We ran hybrid DFT (HSE06) on the Ge(Si)-H(i) complex in 4H-silicon carbide (Si k-site, spin moment 0 μB at q = +1, 1 μB at q = 0, not the ground-state structure at q = +1 but a metastable one) (remark: one charge is never the lowest (negative U); one vibration describes it poorly; from an extrapolated curve; such values missed their lab check) and found that its Huang–Rhys S of the final charge state 0 after a vertical transition at the geometry of charge state +1 is 19.

We ran hybrid DFT (HSE06) on the Al(Si)-Vac(O) complex in quartz (silica) (P3_221) (net magnetization 0 μB (q = +1), 1 μB (q = 0), metastable geometry for q = 0) (remark: one charge is never the lowest (negative U); one vibration describes it poorly; such values missed their lab check) and found that its Huang–Rhys S of the final charge state +1 after a vertical transition at the geometry of charge state 0 is 58, its effective phonon energy at charge +1, +1/0 configuration coordinate is 26 meV, its effective phonon energy at charge 0, +1/0 configuration coordinate is 37 meV and its full width at half maximum of the emission band at 0 K for hole capture at charge 0 is 0.67 eV.

When O(i) in monoclinic gallium oxide (net magnetization 0 μB (q = 0), 1 μB (q = -1), metastable geometry for q = 0) is calculated with DFT (r2SCAN) (remark: one charge is never the lowest (negative U); one vibration describes it poorly; from an extrapolated curve; such values missed their lab check), the Huang–Rhys S of the final charge state -1 after a vertical transition at the geometry of charge state 0 is 100.

We ran DFT (r2SCAN) on the O(As)-H(i) complex in ZB gallium arsenide (total spin moment of 0 μB in the +2 charge state and 1 μB in the +1 charge state) (remark: one charge is never the lowest (negative U); one vibration describes it poorly; such values missed their lab check) and found that its Huang–Rhys S of the final charge state +2 after a vertical transition at the geometry of charge state +1 is 21, its effective phonon energy at charge +2, +2/+1 configuration coordinate is 22 meV, its Huang–Rhys S of the final charge state +1 after a vertical transition at the geometry of charge state +2 is 21, its effective phonon energy at charge +1, +2/+1 configuration coordinate is 24 meV and its FWHM at 0 K of the luminescence from electron capture by a centre of charge +2 is 0.11 eV.

When a vanadium-for-lanthanum substitution in hexagonal lanthanum oxide (P-3m1) (total spin moment of 2 μB in the 0 charge state and 3 μB in the -1 charge state) is calculated with hybrid DFT (HSE06) (remark: one vibration describes it poorly; such values missed their lab check), the Huang–Rhys S of the final charge state 0 after a vertical transition at the geometry of charge state -1 is 41, the effective phonon energy at charge 0, 0/-1 configuration coordinate is 51 meV and the effective phonon energy at charge -1, 0/-1 configuration coordinate is 19 meV.

When H(i) in wurtzite beryllium oxide (P6_3mc) (net magnetization 0 μB (q = +1), 1 μB (q = 0), metastable geometry for q = +1) is calculated with hybrid DFT (HSE06) (remark: one charge is never the lowest (negative U); one vibration describes it poorly; from an extrapolated curve; such values missed their lab check), the Huang–Rhys S of the final charge state 0 after a vertical transition at the geometry of charge state +1 is 38.

We ran DFT (r2SCAN) on N(i) in bixbyite indium oxide (total spin moment of 1 μB in the +2 charge state and 2 μB in the +1 charge state) (remark: one vibration describes it poorly; from an extrapolated curve; such values missed their lab check) and found that its Huang–Rhys S of the final charge state +2 after a vertical transition at the geometry of charge state +1 is 36 and its Huang–Rhys S of the final charge state +1 after a vertical transition at the geometry of charge state +2 is 58.

We ran HISS on the O(i)-O(i) complex in IGZO (InGaZnO4) (P2/m) (ordered cations, spin moment of 0 μB in the 0 charge state and 1 μB in the -1 charge state, with the 0 state in a metastable geometry) (remark: a lower electronic state was found; it has rearranged away from the named sites; one charge is never the lowest (negative U); the pair isn't bound at some charges; one vibration describes it poorly; from an extrapolated curve; such values missed their lab check) and found that its Huang–Rhys S of the final charge state -1 after a vertical transition at the geometry of charge state 0 is 130.

When C on O's site next to interstitial H in α-Al2O3 (R-3c) (net spin 0 μB at charge +3 and 1 μB at charge +2, in a metastable form at charge +2) is calculated with hybrid DFT (HSE06) (remark: it has rearranged away from the named sites; one charge is never the lowest (negative U); one vibration describes it poorly; such values missed their lab check), the Huang–Rhys S of the final charge state +3 after a vertical transition at the geometry of charge state +2 is 33, the effective phonon energy at charge +3, +3/+2 configuration coordinate is 89 meV, the Huang–Rhys S of the final charge state +2 after a vertical transition at the geometry of charge state +3 is 67 and the effective phonon energy at charge +2, +3/+2 configuration coordinate is 58 meV.

We ran DD-r2SCAN on the Sb(Si)-Te(Si) complex in diamond cubic silicon (Fd-3m) (total spin moment of 1 μB in the +2 charge state and 0 μB in the +1 charge state) (remark: it has rearranged away from the named sites; the pair isn't bound at some charges; one vibration describes it poorly; such values missed their lab check) and found that its Huang–Rhys S of the final charge state +2 after a vertical transition at the geometry of charge state +1 is 65, its effective phonon energy at charge +2, +2/+1 configuration coordinate is 8 meV, its Huang–Rhys S of the final charge state +1 after a vertical transition at the geometry of charge state +2 is 26 and its effective phonon energy at charge +1, +2/+1 configuration coordinate is 10 meV.

We ran DD-r2SCAN on the Si(Hf)-H(i) complex in monoclinic hafnium oxide (total spin moment of 0 μB in the +1 charge state and 1 μB in the 0 charge state) (remark: one charge is never the lowest (negative U); one vibration describes it poorly; such values missed their lab check) and found that its Huang–Rhys S of the final charge state +1 after a vertical transition at the geometry of charge state 0 is 53, its effective phonon energy at charge +1, +1/0 configuration coordinate is 57 meV and its effective phonon energy at charge 0, +1/0 configuration coordinate is 31 meV.

We ran hybrid DFT (HSE06) on Ir(Zr) in m-zirconia (total spin moment of 0 μB in the -1 charge state and 1 μB in the -2 charge state) (remark: a lower electronic state was found; one charge is never the lowest (negative U); one vibration describes it poorly; from an extrapolated curve; such values missed their lab check) and found that its Huang–Rhys S of the final charge state -2 after a vertical transition at the geometry of charge state -1 is 92.